{"formula": "Cu", "sg": "Fm-3m", "xc": "DFT (LDA)", "near-Fermi-level density of states (DOS, window half-width ≈ 0.2 eV) [states/eV per atom]": 0.289, "avg. Fermi velocity v_F [10⁵ m/s]": 11.08}
{"formula": "NiCu", "sg": "Pmma", "case": "at the lattice parameters of PtCu", "xc": "HSE12", "near-Fermi-level density of states (DOS, window half-width ≈ 0.2 eV) [states/eV per atom]": 0.264, "spin polarization around the Fermi energy [%]": -6.35, "maximum local spin moment [μ_B]": 1.029}
{"formula": "CoNiCd2", "sg": "P4/mmm", "xc": "rSCAN", "near-Fermi-level density of states (DOS, window half-width ≈ 0.2 eV) [states/eV per atom]": 0.739, "avg. Fermi velocity v_F [10⁵ m/s]": 2.742}
{"formula": "ZrIrNiSi2", "sg": "I-4m2", "xc": "DFT-r2SCAN", "near-Fermi-level density of states (DOS, window half-width ≈ 0.2 eV) [states/eV per atom]": 0.517}
{"formula": "MoSnSSe3", "sg": "P3m1", "xc": "r2SCAN+rVV10", "near-Fermi-level density of states (DOS, window half-width ≈ 0.2 eV) [states/eV per atom]": 0.250}
{"formula": "ZrNi2P2", "sg": "P-3m1", "xc": "DFT-PBEsol", "remark": "doubtful: the average over energy may be far from the value at the Fermi level itself, and can even change the other way", "near-Fermi-level density of states (DOS, window half-width ≈ 0.2 eV) [states/eV per atom]": 0.729}
{"formula": "YMgPd6", "sg": "P4/mmm", "xc": "DFT (LDA)", "near-Fermi-level density of states (DOS, window half-width ≈ 0.2 eV) [states/eV per atom]": 0.903}
{"formula": "HfMoS3Te", "sg": "P3m1", "case": "P = 4 GPa", "xc": "mBEEF", "near-Fermi-level density of states (DOS, window half-width ≈ 0.2 eV) [states/eV per atom]": 0.625}
{"formula": "Hf2N", "sg": "P-3m1", "xc": "BEEF-vdW", "near-Fermi-level density of states (DOS, window half-width ≈ 0.2 eV) [states/eV per atom]": 0.776, "avg. Fermi velocity v_F [10⁵ m/s]": 3.028, "polarization-averaged intraband plasma energy [eV]": 4.048, "basal-plane Drude plasma energy ħω_p [eV]": 3.869, "c-axis Drude plasma frequency [eV]": 4.383, "(ρλ)_avg over directions [10⁻¹⁶ Ω m²]": 11.23}
{"formula": "Ca2Rh3Pd", "sg": "R-3m", "xc": "DFT-HSE06", "near-Fermi-level density of states (DOS, window half-width ≈ 0.2 eV) [states/eV per atom]": 0.596, "Hill-averaged shear modulus G_H [GPa]": 51.68, "VRH Young's modulus [GPa]": 136.4, "C11 [GPa]": 198.6, "C12 [GPa]": 104.0, "C13 [GPa]": 83.79}
{"formula": "Ga2Al3N3P2", "sg": "R3m", "case": "at 2.5 GPa", "xc": "WC", "near-Fermi-level density of states (DOS, window half-width ≈ 0.2 eV) [states/eV per atom]": 0.097}
{"formula": "HfIrGa", "sg": "F-43m", "xc": "vdW-DF2", "near-Fermi-level density of states (DOS, window half-width ≈ 0.2 eV) [states/eV per atom]": 1.726, "avg. Fermi velocity v_F [10⁵ m/s]": 2.082}
{"formula": "La2NiP2", "sg": "I4/mmm", "case": "+3% biaxial strain in the (100) plane", "xc": "DFT-HSE06", "near-Fermi-level density of states (DOS, window half-width ≈ 0.2 eV) [states/eV per atom]": 0.137, "strain energy [meV per atom]": 17.74, "mean in-plane stress σ_∥ (positive = tensile) [GPa]": 3.696}
{"formula": "BaPtSn3", "sg": "I4mm", "case": "at the lattice parameters of BaPtGe3", "xc": "DFT-HSE06", "near-Fermi-level density of states (DOS, window half-width ≈ 0.2 eV) [states/eV per atom]": 0.240}
{"formula": "Au4CuSi", "sg": "P4/mmm", "xc": "WC", "near-Fermi-level density of states (DOS, window half-width ≈ 0.2 eV) [states/eV per atom]": 0.371}
{"formula": "W4CuGa", "sg": "I422", "xc": "r2SCAN-L", "near-Fermi-level density of states (DOS, window half-width ≈ 0.2 eV) [states/eV per atom]": 0.556}
{"formula": "Co3Al2Ge2", "sg": "Immm", "case": "under biaxial strain of +1% in the (100) plane", "xc": "SOGGA", "near-Fermi-level density of states (DOS, window half-width ≈ 0.2 eV) [states/eV per atom]": 0.464}
{"formula": "BaCu2In", "sg": "R-3m", "case": "at the lattice parameters of BaPt2In", "xc": "r2SCAN+rVV10", "near-Fermi-level density of states (DOS, window half-width ≈ 0.2 eV) [states/eV per atom]": 0.585, "avg. Fermi velocity v_F [10⁵ m/s]": 5.043}
{"formula": "Al3SbSe2", "sg": "Immm", "case": "at 0.5 GPa", "xc": "DFT-PBEsol", "near-Fermi-level density of states (DOS, window half-width ≈ 0.2 eV) [states/eV per atom]": 0.283}
{"formula": "AgCoPd2As2", "sg": "P-4m2", "case": "on the lattice of RhCoPd2As2", "xc": "DFT-r2SCAN", "near-Fermi-level density of states (DOS, window half-width ≈ 0.2 eV) [states/eV per atom]": 0.431, "spin polarization around the Fermi energy [%]": 24.60, "maximum local spin moment [μ_B]": 1.466}
{"formula": "LaCo3Pd2", "sg": "Cmmm", "case": "uniaxially strained by -3% along [010]", "xc": "r2SCAN+rVV10", "near-Fermi-level density of states (DOS, window half-width ≈ 0.2 eV) [states/eV per atom]": 0.797, "spin polarization around the Fermi energy [%]": -65.39, "maximum local spin moment [μ_B]": 1.941, "strain energy [meV per atom]": 5.251, "applied uniaxial stress (σ > 0 for tension) [GPa]": -3.837}
{"formula": "HfCuSn", "sg": "P63mc", "xc": "optB88-vdW", "near-Fermi-level density of states (DOS, window half-width ≈ 0.2 eV) [states/eV per atom]": 0.383}
{"formula": "Ta2MoSi", "sg": "Ama2", "xc": "DFT-PBEsol", "remark": "doubtful: the average over energy may be far from the value at the Fermi level itself, and can even change the other way", "near-Fermi-level density of states (DOS, window half-width ≈ 0.2 eV) [states/eV per atom]": 0.514}
{"formula": "LiAg2Si", "sg": "Fm-3m", "xc": "r2SCAN+rVV10", "near-Fermi-level density of states (DOS, window half-width ≈ 0.2 eV) [states/eV per atom]": 0.231, "avg. Fermi velocity v_F [10⁵ m/s]": 11.46}
{"formula": "VSn", "sg": "P6/mmm", "xc": "DFT-PBEsol", "near-Fermi-level density of states (DOS, window half-width ≈ 0.2 eV) [states/eV per atom]": 0.851, "polarization-averaged intraband plasma energy [eV]": 2.909, "basal-plane Drude plasma energy ħω_p [eV]": 3.277, "c-axis Drude plasma frequency [eV]": 1.975, "(ρλ)_avg over directions [10⁻¹⁶ Ω m²]": 15.93, "resistivity–mean free path product in the basal plane [10⁻¹⁶ Ω m²]": 12.73}
{"formula": "LaPt2CuSi2", "sg": "P-3m1", "xc": "AM05", "near-Fermi-level density of states (DOS, window half-width ≈ 0.2 eV) [states/eV per atom]": 0.542}
{"formula": "MgHf3P4", "sg": "Pm-3m", "xc": "SCAN", "near-Fermi-level density of states (DOS, window half-width ≈ 0.2 eV) [states/eV per atom]": 0.253}
{"formula": "TaW3Mo4", "sg": "Pmmm", "xc": "HISS", "remark": "doubtful", "near-Fermi-level density of states (DOS, window half-width ≈ 0.2 eV) [states/eV per atom]": 0.383}
{"formula": "ZrGe2", "sg": "P6_222", "xc": "DFT-r2SCAN", "near-Fermi-level density of states (DOS, window half-width ≈ 0.2 eV) [states/eV per atom]": 0.388}
{"formula": "HfZrCSe", "sg": "P6_3mc", "xc": "DFT-r2SCAN", "near-Fermi-level density of states (DOS, window half-width ≈ 0.2 eV) [states/eV per atom]": 0.183}
{"formula": "Ti2ZnSi", "sg": "P4/mmm", "xc": "DFT-HSE06", "near-Fermi-level density of states (DOS, window half-width ≈ 0.2 eV) [states/eV per atom]": 0.436, "avg. Fermi velocity v_F [10⁵ m/s]": 5.062, "Hill-averaged shear modulus G_H [GPa]": 48.86, "VRH Young's modulus [GPa]": 129.7, "C11 [GPa]": 237.7, "C12 [GPa]": 66.96}
{"formula": "ZnAu2Al", "sg": "P4/mmm", "xc": "SCAN+rVV10", "near-Fermi-level density of states (DOS, window half-width ≈ 0.2 eV) [states/eV per atom]": 0.228, "avg. Fermi velocity v_F [10⁵ m/s]": 12.48}